[PBEsol ΔSCF on r²SCAN+rVV10 geometries] bare 4H-SiC(11-20), C atom (in C2H6Ga; bonded to 3 H and Ga; one of 2 alike) of reacted GaMe3 (split into C2H6Ga (on C) and CH3 (on Si)), coverage 0.93 per nm² (remark: its lab check passed, but had no case like this; other products may be lower): core-level C 1s binding energy (from the vacuum level of the adsorbate-free surface, calibrated to one measured line) = 289.07 eV, core-level C 1s binding-energy shift (relative to the substrate's own line) = 0.97 eV
[PBEsol ΔSCF on r²SCAN+rVV10 geometries] Si(111), with one CH3 on each top Si atom, C atom (in CF2; bonded to 2 F, and to C and Si of the surface) of reacted CF2 (turned into C2H3F2 (with CH3 from the slab, on Si)), coverage 0.87 per nm² (remark: other products may be lower): core-level C 1s binding energy (from the vacuum level of the adsorbate-free surface, calibrated to one measured line) = 292.45 eV
[r²SCAN ΔSCF] Ti3AlC(001)/monoclinic HfO2(001)/Ti3AlC(001), C atom (bonded to 6 Ti at 2.02 to 2.10 Å; 2.9 Å from the defect's centre; 2.0 Å into the electrode from the electrode's other outer plane) at interstitial H (4.1 Å into the electrode from the electrode's outer plane) in a stack (remark: atoms' shifts narrowly missed their lab check; one small model of the interface; the stack's own moments are left out): core-level C 1s binding energy (from the Fermi level, calibrated to one measured line) = 282.03 eV, core-level C 1s binding-energy shift (relative to the mean line inside the electrode without the defect) = 0.04 eV
[HSE06 ΔSCF on r²SCAN+rVV10 geometries] hydroxylated (0001) slab of hexagonal La2O3 (OH coverage: 10.0 nm⁻²), C atom (bonded to 3 H and O) of intact adsorbed MeOH, areal coverage of 0.83 per square nanometer (remark: its lab check passed, but had no case like this; one of several forms of this termination; the surface is metastable, as it has a lower form; a bond of the surface opens; a little less sure, as it converged slowly): core-level C 1s binding energy (from the vacuum level of the adsorbate-free surface, calibrated to one measured line) = 290.55 eV
[r²SCAN ΔSCF on r²SCAN+rVV10 geometries] clean (110) surface of molybdenum, C atom (bonded to 3 H and C; one of 8 alike) of intact adsorbed Ti(OiPr)4, areal coverage of 0.65 per square nanometer (remark: its lab check passed, but had no case like this): core-level C 1s binding energy (from the Fermi level, calibrated to one measured line) = 285.23 eV
[r²SCAN ΔSCF on r²SCAN+rVV10 geometries] β-Si3N4(0001) with 6.0 NH2 and 6.0 NH per nm², C atom (in a molecule with no bond to the surface; bonded to 3 H and N; one of 8 alike) of intact adsorbed Hf(NMe2)4, coverage 0.67 per nm² (remark: its lab check passed, but had no case like this): core-level C 1s binding energy (from the vacuum level of the adsorbate-free surface, calibrated to one measured line) = 290.29 eV
[r²SCAN ΔSCF on r²SCAN+rVV10 geometries] clean (111) surface of copper, C atom (bonded to H and 2 C, and to Cu of the surface; one of 3 alike) of intact adsorbed (1,3-cyclohexadiene)(methylcyclopentadienyl)iridium, areal coverage of 0.67 per square nanometer (remark: its lab check passed, but had no case like this; partly dissociated, with a bond stretched by over 18%): core-level C 1s binding energy (from the Fermi level, calibrated to one measured line) = 283.91 eV
[PBEsol ΔSCF on r²SCAN+rVV10 geometries] bare W(110), C atom (bonded to H, 2 C and Hf, and to W of the surface) of intact adsorbed HfCp(NMe2)3, coverage 0.88 per nm² (remark: its lab check passed, but had no case like this; partly dissociated, with a bond stretched by over 18%): core-level C 1s binding energy (from the Fermi level, calibrated to one measured line) = 284.13 eV
[PBEsol ΔSCF on r²SCAN+rVV10 geometries] α-cristobalite SiO2(101) with 2.4 OSiMe3 and 2.4 OH per nm², surface C atom (bonded to 3 H, and to S of the adsorbate; 1.0 Å below the adsorbate-free surface's top heavy atom) beside reacted SF4 (split into CH3F3S (with CH3 from the slab, with no bond to the surface) and F (on Si)), coverage 0.61 per nm² (remark: its lab check passed, but had no case like this; one of several forms of this termination; other products may be lower): core-level C 1s binding energy (from the vacuum level of the adsorbate-free surface, calibrated to one measured line) = 290.35 eV
[PBEsol ΔSCF on r²SCAN+rVV10 geometries] clean (10-10) surface of AlN, C atom (in C9H17N2Zr; bonded to H, 2 C and Zr; one of 5 alike) of reacted ZrCp(NMe2)3 (split into C9H17N2Zr (on Al and N) and C2H6N (on Al)), areal coverage of 0.59 per square nanometer (remark: its lab check passed, but had no case like this; other products may be lower): core-level C 1s binding energy (from the vacuum level of the adsorbate-free surface, calibrated to one measured line) = 290.20 eV
[r²SCAN ΔSCF on r²SCAN+rVV10 geometries] (0001)-oriented α-Al2O3 with its surface hydroxylated to 15.3 bridging OH per nm², C atom (in C4H10AlO4; bonded to 3 H and C; one of 2 alike) of the adsorbed product of the step O-AlMe(OiPr)* + O3 → O-AlMe(OCMe2-OOOH)* (earlier: AlMe2(OiPr) monomer binds at O-H and loses Me as CH4), areal coverage of 0.73 per square nanometer (remark: its lab check passed, but had no case like this; the product may have lower forms): core-level C 1s binding energy (from the vacuum level of the adsorbate-free surface, calibrated to one measured line) = 289.03 eV
[HSE06 ΔSCF on r²SCAN+rVV10 geometries] hydroxylated wurtzite ZnO(0001), with 5.6 bridging OH per nm², C atom (bonded to 3 H and N; one of 4 alike) of intact adsorbed SiMe2(NMe2)2, coverage 0.92 per nm² (remark: its lab check passed, but had no case like this; the slab has an unscreened polarization field; the slab's own field lowers the top's lines by roughly 0.2 eV against the substrate's; a bond of the surface opens): core-level C 1s binding energy (from the vacuum level of the adsorbate-free surface, calibrated to one measured line) = 288.99 eV
[PBEsol ΔSCF on r²SCAN+rVV10 geometries] clean (111) surface of platinum, C atom (bonded to H and 2 C, and to Pt of the surface; one of 3 alike) of intact adsorbed pyridine, areal coverage of 0.94 per square nanometer (remark: its lab check passed, but had no case like this): core-level C 1s binding energy (from the Fermi level, calibrated to one measured line) = 284.43 eV
[RPBE ΔSCF on r²SCAN+rVV10 geometries] (111) surface of TiN with a full NH overlayer where the next nitrogen layer would lie, C atom (in C2H5Zn; bonded to 3 H and C) of the adsorbed product of the step N-H* + ZnEt2 → N-ZnEt* + C2H6, areal coverage of 1.08 per square nanometer (remark: its lab check passed, but had no case like this; an idealized termination; the product may have lower forms; the hole is probably overscreened in this small cell): core-level C 1s binding energy (from the Fermi level, calibrated to one measured line) = 285.73 eV
[RPBE ΔSCF on r²SCAN+rVV10 geometries] clean (0001) surface of cobalt, C atom (in C5MoO5; bonded to O and Mo; one of 3 alike) of the adsorbed product of the step Mo(CO)6 → Mo(CO)5* + CO*, areal coverage of 1.19 per square nanometer (remark: its lab check passed, but had no case like this; the product may have lower forms): core-level C 1s binding energy (from the Fermi level, calibrated to one measured line) = 285.62 eV
[PBEsol ΔSCF on r²SCAN+rVV10 geometries] a-HfO2 (6.7 F/nm²), C atom (bonded to 3 H and C; one of 2 alike) of intact adsorbed acetylacetone (enol), areal coverage of 0.84 per square nanometer (remark: its lab check passed, but had no case like this; one small patch, and a learned potential made the glass; the surface is metastable, as it has a lower form): core-level C 1s binding energy (from the vacuum level of the adsorbate-free surface, calibrated to one measured line) = 291.40 eV
[HSE06 ΔSCF on r²SCAN+rVV10 geometries] GaN(0001) surface with 3/4 of the topmost Ga atoms terminated by NH2 and the remaining 1/4 by NH3, C atom (in C5HF6O2, which has no bond to the surface; bonded to O and 2 C; one of 2 alike) of reacted hexafluoroacetylacetone (enol) (split into C5HF6O2 (with no bond to the surface) and H (on N)), areal coverage of 0.95 per square nanometer (remark: its lab check passed, but had no case like this; the slab has an unscreened polarization field; the slab's own field lowers the top's lines by roughly 0.2 eV against the substrate's; other products may be lower): core-level C 1s binding energy (from the vacuum level of the adsorbate-free surface, calibrated to one measured line) = 291.28 eV
[r²SCAN ΔSCF on r²SCAN+rVV10 geometries] bare, unpassivated (101) surface of the anatase polymorph of TiO2, C atom (bonded to H, C and S; one of 2 alike) of intact adsorbed thiophene, areal coverage of 0.86 per square nanometer (remark: its lab check passed, but had no case like this): core-level C 1s binding energy (from the vacuum level of the adsorbate-free surface, calibrated to one measured line) = 290.23 eV
[r²SCAN ΔSCF on r²SCAN+rVV10 geometries] Ru(0001) with a quarter monolayer of atomic oxygen adsorbed at hcp hollows in a (2×2) arrangement, C atom (bonded to H, 2 C and Ru; one of 5 alike) of intact adsorbed (benzene)(1,3-cyclohexadiene)ruthenium, areal coverage of 0.99 per square nanometer (remark: its lab check passed, but had no case like this; partly dissociated, with a bond stretched by over 18%; at best metastable, as a reacted form is lower): core-level C 1s binding energy (from the Fermi level, calibrated to one measured line) = 284.31 eV
[HSE06 ΔSCF on r²SCAN+rVV10 geometries] clean (100) surface of MgO, C atom (in C5HF6O2; bonded to H and 2 C) of reacted hexafluoroacetylacetone (enol) (split into C5HF6O2 (on Mg) and H (on O)), areal coverage of 0.71 per square nanometer (remark: its lab check passed, but had no case like this; other products may be lower; less sure, as electrons probably drifted into a level that the hole pulls down): core-level C 1s binding energy (from the vacuum level of the adsorbate-free surface, calibrated to one measured line) = 289.50 eV
[RPBE ΔSCF on r²SCAN+rVV10 geometries] Ir(111) with one fcc-bound O atom per four top-layer Ir atoms (2×2 periodicity), C atom (bonded to 3 H and C; one of 2 alike) of intact adsorbed SiH3(NEt2), areal coverage of 0.98 per square nanometer (remark: its lab check passed, but had no case like this; at best metastable, as a reacted form is lower): core-level C 1s binding energy (from the Fermi level, calibrated to one measured line) = 284.22 eV
[PBEsol ΔSCF on r²SCAN+rVV10 geometries] clean (111) surface of palladium, C atom (in CH3Ga; bonded to 3 H and Ga) of reacted GaMe3 (split into CH3Ga (on Pd) and 2 × CH3 (on Pd)), areal coverage of 0.95 per square nanometer (remark: its lab check passed, but had no case like this; other products may be lower): core-level C 1s binding energy (from the Fermi level, calibrated to one measured line) = 283.62 eV
[PBEsol ΔSCF on r²SCAN+rVV10 geometries] clean (111) surface of aluminum, C atom (bonded to H and 2 C, and to Al of the surface) of intact adsorbed CoCp(CO)2, areal coverage of 0.91 per square nanometer (remark: its lab check passed, but had no case like this; partly dissociated, with a bond stretched by over 18%): core-level C 1s binding energy (from the Fermi level, calibrated to one measured line) = 283.82 eV
[HSE06 ΔSCF on r²SCAN+rVV10 geometries] bare In0.5Ga0.5As(110), C atom (bonded to O, and to Ga of the surface) of intact adsorbed CO, coverage 0.69 per nm² (remark: its lab check passed, but had no case like this; the alloy is an ordered stand-in; less sure, as electrons probably drifted into a level that the hole pulls down): core-level C 1s binding energy (from the vacuum level of the adsorbate-free surface, calibrated to one measured line) = 292.76 eV
[HSE06 ΔSCF on r²SCAN+rVV10 geometries] adsorbate-free β-Ga2O3(010), C atom (in C2H6Ga; bonded to 3 H and Ga; C-Ga 1.97 Å) of reacted GaMe3 (split into C2H6Ga (on O) and CH3 (on Ga)), areal coverage of 0.73 per square nanometer (remark: its lab check passed, but had no case like this; the surface is metastable, as it has a lower form; other products may be lower): core-level C 1s binding energy (from the vacuum level of the adsorbate-free surface, calibrated to one measured line) = 289.96 eV
[HSE06 ΔSCF on r²SCAN+rVV10 geometries] (100)-oriented Si0.5Ge0.5 with a bare surface (tilted dimers, p(2×2) superstructure), C atom (bonded to H and 2 C; C-C 1.37 to 1.43 Å) of intact adsorbed Ru(EtCp)2, areal coverage of 0.82 per square nanometer (remark: its lab check passed, but had no case like this; one random arrangement of the alloy; partly dissociated, with a bond stretched by over 18%; less sure, as electrons probably drifted into a level that the hole pulls down): core-level C 1s binding energy (from the vacuum level of the adsorbate-free surface, calibrated to one measured line) = 289.18 eV